First-principles data

pristine Cu(111), reaction HfCp(NMe2)3 → Hf(C5H5)(NMe2)2* + NMe2* (HfCp(NMe2)3 = (cyclopentadienyl)tris(dimethylamido)hafnium) at a full inhibitor layer of methanesulfonic acid (bound by MeSO3H → CH3SO3* + ½ H2; 5.4 per nm²), 1.48 nm² cell
functional: r²SCAN+rVV10
remark: a surface atom is drawn up, over an unknown barrier; an inhibitor lifts off the surface, over an unknown barrier; an unconfirmed saddle; includes a rearrangement of the surface; the inhibitors move aside, over an unknown barrier; the reference layer relaxed to a lower form
partial charge of the reacting Hf atom at the transition state from Bader analysis: 2.40 e
partial charge of the reacting N atom at the transition state from Bader analysis: -1.16 e

zinc-blende SiGe, boron interstitial, an ordered alloy, net spin 1 μB at charge 0 and 0 μB at charge -1, in a metastable form at charge 0
functional: HSE06 hybrid DFT
remark: one charge is never the lowest (negative U); such values missed their lab check
relaxation energy in charge state 0, from the equilibrium geometry of charge state -1: 0.24 eV
Huang-Rhys parameter for charge state 0, from the relaxed geometry of charge state -1: 21
accepting-mode phonon energy ħΩ for charge state 0, along the 0/-1 configuration coordinate: 12 meV
relaxation energy in charge state -1, from the equilibrium geometry of charge state 0: 0.33 eV
Huang-Rhys parameter for charge state -1, from the relaxed geometry of charge state 0: 25
accepting-mode phonon energy ħΩ for charge state -1, along the 0/-1 configuration coordinate: 13 meV

4H-SiC, complex formed by the nitrogen interstitial and a phosphorus-for-silicon substitution, 4H polytype, charge 0, Cs symmetry, atom: the defect's P, with 1 N and 3 C as neighbours
functional: r2SCAN meta-GGA
Einstein frequency along the stiffest axis (all other atoms fixed): 701 cm^-1
Einstein wavenumber along the intermediate principal axis (all other atoms fixed): 518 cm^-1
lowest principal Einstein frequency of the atom with the rest of the lattice held fixed: 517 cm^-1

amorphous ternary oxide containing indium and zinc in a mole ratio of 2 to 1, In atom (bonded to 6 O; 3.81 Å from the defect) at an O vacancy (charge 0; the missing O was bonded to 3 In; nearest metals In at 1.7 Å, In at 1.8 Å, In at 2.8 Å, In at 3.3 Å and In at 3.7 Å)
functional: r2SCAN meta-GGA
remark: not checked against measurements; a learned potential made the glass; with the core hole its sign may differ
In 1s BE shift (initial state only) vs. mean In BE of the defect-free film: -0.02 eV
initial-state In 1s core-level shift (CLS) from the same atom's binding energy in the pristine structure: 0.29 eV

GaAs, boron-for-gallium substitution, neutral
functional: HSE06 hybrid DFT
boron–arsenic distance for the 4 closest arsenic neighbors: 2.17 Å
stretching force constant between boron and each of its 4 nearest arsenic atoms: 4.5 eV/Å²

low-cristobalite SiO$_{2}$(101) with 4.9 single silanol groups per square nanometre, reaction Hf-O-H* + Hf(NMe2)4 → Hf-O-Hf(NMe2)3* + HNMe2 (next cycle's ligand exchange; following O-H* + HfCl4 → O-HfCl3* + HCl and then O-HfCl3* + H2O → O-HfCl2(OH)* + HCl and then O-HfCl2(OH)* + H2O → O-HfCl(OH)2* + HCl and then O-HfCl(OH)2* + H2O → O-Hf(OH)3* + HCl; the grafted Hf is bonded to one O and one OH of the surface), 1.63 nm² cell
functional: RPBE//r²SCAN+rVV10
remark: r2SCAN+rVV10 missed its lab check on barriers; a lower path may exist; other bonds change too
transition-state energy relative to the adsorbed state: 0.10 eV
ΔE‡ measured from the infinitely separated reactants: 0.17 eV
barrier for the back reaction of the adsorbed products: 1.02 eV
max(E$_{j}$ − E$_{i}$) over all states i and later states j of the reaction path, including the desorbed state: 0.36 eV

amorphous Si3N4 with 4.3 NH2 and 4.3 NH per nm², Br atom (in Br3Hf; bonded to Hf) of reacted HfBr4 (split into Br3Hf (on N) and Br (on Si)), coverage 0.86 per nm²
functional: PBEsol ΔSCF on r²SCAN+rVV10 geometries
remark: not checked against measurements; one small patch, and a learned potential made the glass; the surface is metastable, as it has a lower form; other products may be lower
Br 3d5/2 XPS chemical shift referenced to the Br atom bonded to Hf in the free HfBr$_{4}$ molecule: -3.49 eV

a shorted capacitor of wurtzite Al0.67Sc0.33N (0001) between Mo(110) electrodes, 8 cation planes thick, ordered alloy with zigzag chains of the rarer cation, bcc Mo strained to fit the film, abrupt single-domain model, with 2/3 N added for each outermost cation at its top interface
functional: PBEsol with a finer k-mesh on r²SCAN+rVV10 geometries
remark: not checked against measurements; an electrode reconstructed
energy of the up-polarized state relative to the down-polarized state: -1.35 J m-2

short-circuited Al(111)/wurtzite Al$_{0.67}$Sc$_{0.33}$N(0001)/Al(111) capacitor, 8 cation planes thick, ordered alloy with zigzag chains of the rarer cation, fcc Al strained to fit the film, abrupt single-domain model, with 1 N removed and 1 O added for each outermost cation at its top interface, polarized toward the top interface
functional: TASK on r²SCAN+rVV10 geometries
remark: not checked against measurements; an electrode reconstructed; carriers spilled into the film in r2SCAN+rVV10, so barriers and fields reflect a pinned band edge, not the interface
internal electric field along the film normal (positive along the polarization): -7.9 MV/cm

amorphous oxide with a metal composition of In:Ga:Zn = 2:1:3, O atom (bonded to 2 In, 1 Ga and 1 Zn; 2.99 Å from the defect) at an O vacancy holding one H (charge +1; as H on metal; the missing O was bonded to 1 In, 2 Ga and 1 Zn; nearest metals Ga at 1.8 Å, Zn at 2.0 Å, Ga at 2.3 Å, In at 2.6 Å and In at 3.3 Å)
functional: HSE06 on r²SCAN geometries
remark: such values missed their lab check; a learned potential made the glass
electric quadrupole coupling constant C_Q of the O-17 nucleus: 2.66 MHz

wurtzite Al$_{0.75}$Sc$_{0.25}$N with substitutional Zn on 12.5% of cations, charge-compensated by N vacancies on 4.17% of the N sublattice, stress-free, one quasi-random Al30Sc12Zn6N46 cell, single domain
functional: r²SCAN+rVV10
remark: not checked against measurements
elastic constant C$_{11}$: 273 GPa
elastic constant C$_{12}$: 134 GPa
elastic constant C$_{13}$: 113 GPa
elastic constant C$_{33}$: 200 GPa
elastic constant C$_{44}$: 91 GPa

the reaction AlH(CH3)2Cl* + TaCl4* → Ta(CH3)Cl4* + AlH(CH3)Cl* on Al-terminated Al3Ta(110)
functional: optB88-vdW//rev-vdW-DF2
remark: the same calculation in rev-vdW-DF2 missed its lab check; the program warned about an electronic state; the saddle is only one stage's, and another may be higher; the barrier may be too low, as DFT didn't follow the whole path; DFT didn't follow the whole path
barrier height from the separately adsorbed reactants: 2.28 eV

isolated system of one neutral phosphorus atom and one neutral bismuth atom, lowest electronic state found, classical scattering by the repulsive part of the potential, P striking Bi at rest, by laboratory energy
functional: scalar-relativistic r²SCAN
remark: not checked against measurements
−(1/N)(dE/dx)_n at E = 115 eV: 117 eV Å²
−(1/N)(dE/dx)_n at E = 344 eV: 213 eV Å²
−(1/N)(dE/dx)_n at E = 1148 eV: 378 eV Å²
−(1/N)(dE/dx)_n at E = 3445 eV: 570 eV Å²

solid In(C4H10NO)(Me)2 (C4H10NO has SMILES CNCCC[O-]), molecular crystal, space group P21, 2 formula units per primitive cell, hypothetical packing copied from the Ga analogue
functional: r²SCAN-D4//rev-vdW-DF2
remark: the same calculation in rev-vdW-DF2 missed its lab check on differences between like compounds; the real compound may be bridged, and far less volatile
magnitude of the static lattice energy (vibrations neglected): 118.4 kJ/mol
molar sublimation enthalpy Δ_subH_m(298 K): 112.1 kJ/mol
D4 dispersion contribution to the static sublimation energy: 43.9 kJ/mol

Ru at the Σ13 (431)[-111] symmetric tilt grain boundary in bcc Mo, 0.99 solute atoms per nm²
functional: r2SCAN meta-GGA
remark: this method missed its lab check
most negative segregation energy among the sites, from the most stable site in bulk Mo (negative = attractive): -0.90 eV

hafnon (HfSiO$_{4}$), silicon-on-hafnium antisite defect, charge -1, C1 symmetry, atom: the defect's Si, with 3 O as neighbours
functional: r2SCAN meta-GGA
Einstein frequency along the stiffest axis (all other atoms fixed): 458 cm^-1
Einstein wavenumber along the intermediate principal axis (all other atoms fixed): 407 cm^-1
lowest principal Einstein frequency of the atom with the rest of the lattice held fixed: 368 cm^-1

OH-terminated amorphous TiO$_{2}$ (4.1 OH nm⁻²), reaction O-H* + TiCl4 → O-TiCl3* + HCl at a full inhibitor layer of acetic acid (bound by AcOH + OH* → C2H3O2* + H2O; 4.1 per nm²), less one molecule per cell,, 1.46 nm² cell
functional: r²SCAN+rVV10
remark: one patch of a glass that a learned potential made
partial charge of the reacting O atom at the transition state from Bader analysis: -1.19 e
partial charge of the reacting H atom at the transition state from Bader analysis: 0.56 e
partial charge of the reacting Ti atom at the transition state from Bader analysis: 2.10 e
partial charge of the reacting Cl atom at the transition state from Bader analysis: -0.65 e

Si(110) surface with each topmost Si atom bonded to one H atom, etch step (*Si)SiF3 + HF(g) + NH3(g) → *SiH + NH3(g) + SiF4(g) (HF breaking the last Si-Si back bond, with NH3 as the proton's relay; once the site has reacted with 2 HF), 1.25 nm² cell
functional: r²SCAN+rVV10
remark: may include the relief of strain in an etched pit
post-reaction outward dipole of the simulation cell minus that of the pre-reaction surface (any gas-phase product excluded): 0.16 e Å

In$_{2}$O$_{3}$(111) (bixbyite phase, fluorinated, 3.4 μ-F/nm²) + 4.5 adsorbed HF/nm², 1.78 nm² cell
functional: HSE06//r²SCAN+rVV10
remark: a rebuilt layer, which a real surface needn't reach
highest occupied state of the slab's upper half relative to the vacuum level: -8.45 eV
conduction band minimum of the slab's upper half relative to vacuum: -5.56 eV

the gas-phase reaction InH2(OEt) → InH + EtOH
functional: CCSD(T)//PBE0-D3(BJ)
remark: not checked against measurements
H$_{TS}$ − H$_{reactants}$ at 298 K, single step: 177.0 kJ/mol

gaseous AsOCl2⁺, singlet, cation of: dichlorooxoarsenic
functional: ωB97X-D3(BJ)
r(As-O): 1.576 Å
distance from central As to ligand Cl: 2.036 Å
∠Cl–As–Cl: 111 °
bond angle ∠(Cl–As–O): 125 °

amorphous In-Ga-Zn oxide (In:Ga:Zn = 1:1:2), Zn atom (bonded to 4 O; 3.90 Å from the defect) at an O vacancy holding one H (charge +1; as H on metal; the missing O was bonded to 2 In and 2 Zn; nearest metals Zn at 1.9 Å, In at 2.1 Å, In at 2.5 Å, Zn at 3.0 Å and Ga at 3.4 Å)
functional: HSE06 on r²SCAN geometries
remark: such values missed their lab check; a learned potential made the glass
zinc-67 quadrupolar coupling C_Q: -5.9 MHz

gas-phase reaction Al(CH3)BrCl → AlCl + CH3Br
functional: PBE0-D3(BJ)
magnitude of the imaginary frequency at the transition state: 745 cm^-1
transition-state Al–Br bond length for the bond being broken: 2.482 Å
transition-state Al–C bond length for the bond being broken: 2.676 Å
carbon-bromine distance in the activated complex (bond being formed): 2.392 Å

gas-phase dissociation Fe(C2Me2)(CO)3 → Fe(CO)3 + MeC≡CMe, C2Me2: 2-butyne
functional: ωB97M-V//ωB97X-D3(BJ)
remark: not checked against measurements; the double hybrid and the other functionals disagree
dissociation energy at 0 K: 1.63 eV

WSi2 (I4/mmm), Mg migration by the vacancy mechanism, on Si's site, paired with a vacancy of Si
functional: PBEsol on r²SCAN geometries
remark: the same calculation in r2SCAN missed its lab check; may not be converged with the cell's size
activation energy for diffusion with a frozen-in vacancy concentration: 0.88 eV

epitaxial Pt film lattice-matched in plane to bare W-terminated WC(0001), 3 monolayers
functional: r²SCAN+rVV10
work function Φ: 5.76 eV
shortest adlayer–W(substrate) interatomic distance, first adlayer: 2.68 Å
net atomic charge from Bader analysis, per first-layer atom: -0.43 e
top-layer spin magnetic moment per atom (Hirshfeld, absolute value): 0.35 μ_B
surface-layer d-band centre with respect to the Fermi level: -2.11 eV

an isolated pair of neutral Si and Pd atoms, lowest electronic state found, classical scattering by the repulsive part of the potential, by centre-of-mass energy
functional: scalar-relativistic ωB97M-V
remark: not checked against measurements
elastic momentum-transfer cross section Q$_{m}$ at 100 eV: 3.61 Å²
elastic momentum-transfer cross section Q$_{m}$ at 300 eV: 2.27 Å²
elastic momentum-transfer cross section Q$_{m}$ at 1000 eV: 1.15 Å²
elastic momentum-transfer cross section Q$_{m}$ at 3000 eV: 0.553 Å²

regular O site near the interface between amorphous InGaZn$_{4}$O$_{7}$ and amorphous HfO$_{2}$ on top of it, 3.1 Å into the amorphous HfO2 from interface 2, total charge +1, reaction: O-H → H on another O, sought towards the channel's middle
functional: HSE06 + transition-state theory with a kT/h prefactor
remark: one path at one site in one model; the products have a lower arrangement; not checked against measurements
log10 k$_{r}$ (s⁻¹, ZPE-corrected, T = 125 °C): 11.0
log10 k$_{r}$ (s⁻¹, ZPE-corrected, T = 400 °C): 12.0

the reaction Al(N(CH3)2)(acac)* → Al(acac)* + N(CH3)2* on Al/Rh-terminated RhAl(110), acac: acetylacetonate
functional: harmonic transition-state theory on optB88-vdW//rev-vdW-DF2
remark: the same calculation in rev-vdW-DF2 missed its lab check on barriers
decadic logarithm of the forward rate coefficient in s⁻¹ at 200 °C: 2.4
decadic logarithm of the forward rate coefficient in s⁻¹ at 300 °C: 4.4
decadic logarithm of the forward rate coefficient in s⁻¹ at 400 °C: 5.8
log10 of the reverse rate constant in s⁻¹ at 300 °C, per site at unit coverages: 9.7

amorphous InGaZnO$_{4}$ generated with a cooling rate of 270 K/ps, Ga atom (bonded to 4 O; 3.47 Å from the defect) at an O vacancy holding one H (charge +1; as H on metal; the missing O was bonded to 1 In, 1 Ga and 2 Zn; nearest metals Ga at 1.9 Å, Zn at 2.0 Å, In at 2.1 Å, Zn at 2.6 Å and Ga at 3.5 Å)
functional: LAK on r²SCAN geometries
remark: such values missed their lab check; a learned potential made the glass
gallium-71 quadrupolar coupling C_Q: 19.2 MHz

interstitial hydrogen near the interface between Si$_{4}$O$_{5}$N$_{2}$ and Si(001), 0.9 Å into the Si from interface 2, bonded to 1 N at charge +1, bonded to 1 Si at charge -1
functional: TASK
remark: one site in one model; a metastable level in HSE06; its depth differs with its charge; the same calculation in HSE06 missed its lab check
trap energy E$_{T}$ − E$_{V}$ for the 0/-1 transition, referenced to the Si valence band: 0.54 eV

hydroxylated α-Al2O3(0001), with 15.3 bridging OH per nm², O atom (in C2H6AlO3; bonded to C and O; accepting an H bond from O) of the adsorbed product of the step O-AlMe2* + O3 → O-AlMe(CH2-OOOH)* (earlier: AlMe3 monomer binds at O-H and loses Me as CH4), coverage 0.73 per nm²
functional: PBEsol ΔSCF on r²SCAN+rVV10 geometries
remark: not checked against measurements; the product may have lower forms; less sure, as electrons probably drifted into a level that the hole pulls down
O 1s core-level shift with respect to O bound to another O in gaseous O$_{3}$: -4.26 eV